Task: estimate the PBEsol ΔSCF on r2SCAN+rVV10 geometries result for a surface Ga atom (bonded to 2 O and 3 F; 1.2 Å below the surface's top heavy atom; one of 4 alike) of fluorinated β-Ga2O3(010), with 2.9 terminal F and 8.7 bridging F per nm² (remark: its lab check passed, but had no case like this; the surface is metastable, as it has a lower form).
Answer: Ga 2p3/2 chemical shift referenced to the substrate's own Ga 2p3/2 line 0.94 eV

Q: What does rev-vdW-DF2 give for the reaction CpH* → (Cp)* + H* on Si-terminated MnP-type RhSi(011) (axes b < a < c)?
A: The length of the breaking C-H bond in the transition state is 1.64 angstrom, the TS imaginary mode frequency with a frozen slab (absolute value) is 785 cm^-1, the transition-state net Bader charge of the adsorbate is -0.91 e and the ZPE correction to the forward barrier is -0.20 eV.

Q: What does vdW-DF2 give for (3-aminopropyl)triethoxysilane adsorbed on Ru(0001), with a quarter layer of O in hcp hollows (2×2) (coverage 0.57 per nm², intact) (remark: not checked against measurements)?
A: The E$_{ads}$ (negative for stable adsorption) is -1.89 eV.

Q: What does ωB97X-V give for an intermediate of the gas-phase ligand exchange Mo(N(CH3)2)4 + BH3 → MoH(N(CH3)2)3 + BH2N(CH3)2 (singlet, with both the old and the new bonds)?
A: The B–N distance (bond formed in the reaction) is 1.57 angstrom and the B-N Mayer bond order (bond formed by the reaction) is 0.72.

Q: What does HSE06 on r2SCAN geometries give for an O atom (of a hydroxyl; neighbours In at 2.18 Å (which has 6 O), In at 2.24 Å (6 O), In at 2.61 Å (5 O); H at 0.975 Å; 0.97 Å from the defect) at interstitial H (charge -1; as a hydroxyl; nearest metals In at 2.4 Å, In at 2.5 Å, Ga at 2.8 Å, In at 2.9 Å and In at 3.0 Å) in a-InGaO (In:Ga = 1:1) (remark: such values missed their lab check; a learned potential made the glass; it may ionize in a larger cell; metals trap two of the electrons, and in HSE06 such forms are almost never as stable as charge +1; includes a lasting rearrangement of the glass; the sign means little, as η is near 1)?
A: The ¹⁷O quadrupole coupling constant (C_Q) is -5.49 MHz and the electric field gradient asymmetry parameter is 0.93.

Task: estimate the r2SCAN + one-dimensional multiphonon theory with HSE06 coupling result for the point defect Nb$_{\mathrm{Si}}$ in 4H-silicon carbide (on the quasi-cubic site of Si, net spin 0 μB at charge +1 and 1 μB at charge 0) (remark: other routes probably dominate; depends on where the coupling is taken; such values missed their lab check badly, and real capture can be far faster).
Answer: direct non-radiative multiphonon capture cross-section for electrons at 300 K, defect initially in charge state +1 1.6e-16 cm²

Task: estimate the GGA-PBEsol result for Pt_3 on single-layer WSe$_2$ (unreacted with the surface) (remark: the same calculation in r2SCAN+rVV10 missed its lab check).
Answer: energy of the heaped or upright form less the flat-lying form -0.69 eV

Q: What does PBEsol ΔSCF on r2SCAN+rVV10 geometries give for a Si atom (in SiH2; bonded to 2 H, and to 2 Si of the surface) of reacted SiH2I2 (split into SiH2 (on Ni and Si), I (on Ni) and I (on Si)) on bare NiSi(010), in the setting Pnma, whose b is the shortest axis (coverage 0.89 per nm²) (remark: its lab check passed, but had no case like this; the thin slab distorts; the surface is metastable, as it has a lower form; other products may be lower)?
A: The silicon 2p3/2 electron binding energy below the Fermi level after calibration against a single experimental peak is 99.69 eV and the Si 2p3/2 chemical shift referenced to the substrate's own Si 2p3/2 line is -0.08 eV.

Task: estimate the CCSD(T)//ωB97X-D3(BJ) result for the gas-phase ligand-exchange reaction MoO$_2$F$_2$ + Al(CH$_3$)$_3$ → MoO$_2$(CH$_3$)F + Al(CH$_3$)$_2$F (remark: not checked against measurements).
Answer: enthalpy change of the reaction at 298 K -86.3 kJ mol⁻¹

Task: estimate the LAK ΔSCF on r2SCAN geometries result for an In atom (with a share of the trapped electrons; neighbours O at 2.07, 2.15, 2.25 and 2.50 Å; nearest metal In at 2.86 Å; 2.55 Å from the defect) at interstitial H (charge -1; as a hydroxyl; nearest metals Zn at 2.5 Å, Zn at 2.5 Å, In at 2.6 Å, Ga at 2.7 Å and Ga at 2.9 Å) in low-density amorphous InGaZnO$_4$ (5.53 g/cm³) (remark: not checked against measurements; a learned potential made the glass; metals trap two of the electrons, and in HSE06 such forms are almost never as stable as charge +1; without the cell's charged background, about 0.2 eV higher per unit of positive charge).
Answer: In 3d core-level binding energy shift relative to the In average in the defect-free film -0.03 eV

Task: estimate the scalar-relativistic r2SCAN result for an isolated pair of neutral B and Sc atoms (lowest electronic state found).
Answer: HOMO eigenvalue at an interatomic distance of 0.8 Å -4.98 eV, HOMO eigenvalue at an interatomic distance of 0.9 Å -4.99 eV, HOMO eigenvalue at an interatomic distance of 1 Å -5.01 eV, HOMO eigenvalue at an interatomic distance of 1.1 Å -4.98 eV, HOMO eigenvalue at an interatomic distance of 1.2 Å -4.76 eV and HOMO eigenvalue at an interatomic distance of 1.3 Å -4.30 eV

Task: estimate the rev-vdW-DF2 result for Ti(N(CH3)2)2Cp adsorbed on Si-terminated C49-TiSi2(021) (axes a < c < b) (remark: this method missed its lab check; some starts fell apart, so it may be short-lived).
Answer: formation energy relative to Ti(s), CH$_4$(g), NH$_3$(g) and H$_2$(g) 5.91 eV

Task: estimate the r²SCAN result for an O atom (bonded to 2 In, 1 Ga and 1 Zn; 3.19 Å from the defect) at interstitial H (charge -1; as a hydroxyl; nearest metals Zn at 2.4 Å, Zn at 2.5 Å, In at 2.6 Å, In at 2.6 Å and In at 2.7 Å) in amorphous In-Ga-Zn oxide (In:Ga:Zn = 2:1:3) (remark: such values missed their lab check; a learned potential made the glass; metals trap two of the electrons, and in HSE06 such forms are almost never as stable as charge +1; includes a lasting rearrangement of the glass).
Answer: ¹⁷O quadrupole coupling constant (C_Q) 2.49 MHz and electric field gradient asymmetry parameter 0.38

Task: estimate the r²SCAN result for an O atom (bonded to 2 In and 1 Ga; 3.67 Å from the defect) at an O vacancy holding one H (charge +1; as H on metal; the missing O was bonded to 3 In and 1 Zn; nearest metals In at 1.9 Å, In at 2.5 Å, Zn at 2.6 Å, In at 2.7 Å and In at 3.3 Å) in amorphous In-Ga-Zn-O (In:Ga:Zn = 2:1:1) (remark: not checked against measurements; a learned potential made the glass; includes a lasting rearrangement of the glass; without the cell's charged background, about 0.2 eV higher per unit of positive charge; with the core hole its sign may differ).
Answer: O 1s BE shift (initial state only) vs. mean O BE of the defect-free film 0.04 eV and O 1s binding energy shift in the initial-state approximation, relative to the same atom without the defect 0.04 eV

Task: estimate the rev-vdW-DF2 result for the band of the torsion of CH3 bonded to N (mixed with the skeletal bend at Si bonded to two C, N and O; the higher in wavenumber of 2 such; one mode per cell) at the reacting site after the step O-H* + SiMe2(NMe2)2 → O-SiMe2(NMe2)* + HNMe2 on hydroxylated m-HfO$_2$($\bar{1}$11) with 2.3 terminal and 2.3 bridging OH groups per nm² (1.3 nm² cell) (remark: not checked against measurements; the product may have lower forms).
Answer: infrared band strength per cell for out-of-plane polarisation 0.0 km/mol

Task: estimate the PBEsol ΔSCF on r2SCAN+rVV10 geometries result for a C atom (bonded to 2 C and O) of intact adsorbed hexafluoroacetylacetone (enol) on buckled-dimer Si$_{0.5}$Ge$_{0.5}$(100)p(2×2) surface without adsorbates (coverage 0.82 per nm²) (remark: not checked against measurements; one random arrangement of the alloy; less sure, as electrons probably drifted into a level that the hole pulls down).
Answer: C 1s binding energy shift relative to C bonded to O and 2 C in gas-phase Hhfac (heavy-atom neighbors at 1.23, 1.43 and 1.54 Å) -2.94 eV

Task: estimate the RPBE//r2SCAN+rVV10 result for the etch step (*Ge)2GeCl2 + HCl(g) → (*Ge)GeCl3 + *GeH (HCl breaking the Ge-Ge back bond; once the site has reacted with 1 HCl) on Ge(100)-(2×1), with one Cl on each dimer atom (1.28 nm² cell) (remark: not checked against measurements; includes the strain of a crowded layer).
Answer: initial-state adsorption energy E$_{ads}$ (negative values indicate binding) 0.06 eV and energy of the product relative to the separated reactants 0.53 eV

Q: What does ωB97M-V//ωB97X-D3(BJ) give for gaseous Al(hfac) (name: (hexafluoroacetylacetonato)aluminium)?
A: The E(cation, optimized) − E(cation, neutral geometry) is -0.59 eV and the energy of the relaxed anion relative to the anion at the neutral geometry is -0.50 eV.

Task: estimate the r2SCAN+SOC + Boltzmann transport with a constant relaxation time result for Ge$_3$Y$_5$ (P6$_3$/mcm, #193) (r2SCAN structure) (remark: the same calculation in r2SCAN missed its lab check on Hall coefficients for a constant mean free path).
Answer: low-field ordinary Hall constant at 295 K for a field applied along the a direction (positive if hole-like) -20.3 ×10⁻¹⁰ m³/C, ordinary part of the weak-field Hall coefficient at 295 K for H//c (R$_H$ < 0 if electron-like) -21.0 ×10⁻¹⁰ m³/C and directionally averaged low-field Hall coefficient R$_0$ at T = 295 K -20.6 ×10⁻¹⁰ m³/C

Q: What does r2SCAN+rVV10 give for a free-standing ZrO$_2$ slab (parent phase: polar orthorhombic Pca21, orientation: (001), cation layers: 6) (polar axis c, with 1 H2O taken up on each face per 27 Å² cell, faces named by its polarization as cut) (remark: not checked against measurements; the film left that phase as it relaxed, and what it became depends on the search)?
A: The layer-averaged cation Bader charge (cation layer 1, numbered from the positive face of the polarisation) is 2.66 e, the layer-averaged cation Bader charge (cation layer 2, numbered from the positive face of the polarisation) is 2.67 e, the layer-averaged cation Bader charge (cation layer 3, numbered from the positive face of the polarisation) is 2.68 e, the layer-averaged cation Bader charge (cation layer 4, numbered from the positive face of the polarisation) is 2.68 e, the layer-averaged cation Bader charge (cation layer 5, numbered from the positive face of the polarisation) is 2.68 e and the layer-averaged cation Bader charge (cation layer 6, numbered from the positive face of the polarisation) is 2.65 e.

Q: What does HSE give for the point defect Sb$_{\mathrm{N}}$ in β-silicon nitride (in its lowest form at each charge) (remark: not checked against measurements)?
A: The transition level ε(0/2-) measured from the VBM is 4.71 eV, the rate of change with pressure of E$_T$ − E$_V$ for the (0/-2) level is -4 meV/GPa and the pressure coefficient of E$_C$ − ε(0/-2) is 17 meV/GPa.

Task: estimate the RPA+rSE@PBEsol//r2SCAN+rVV10 result for SiMe3(NMe2) adsorbed on Si(100)-(2×1), with one Cl on each dimer atom (coverage 0.85 per nm², intact) (remark: not checked against measurements).
Answer: E$_{ads}$ (negative for stable adsorption) -0.51 eV

Q: What does vdW-DF2 give for tBuCOOH adsorbed on bare Mo(110) (coverage 0.89 per nm², intact) (remark: the same calculation in r2SCAN+rVV10 missed its lab check)?
A: The E$_{ads}$ (negative for stable adsorption) is -1.26 eV.

Q: What does HSE06 on r2SCAN geometries give for Al migration by the vacancy mechanism in ZrN (Fm-3m) (on Zr's site, paired with a vacancy of Zr) (remark: not checked against measurements; a hybrid on so coarse a k-mesh is unreliable in a metal; activation energies built on it missed their lab check)?
A: The barrier to long-range 3D migration is 4.04 eV.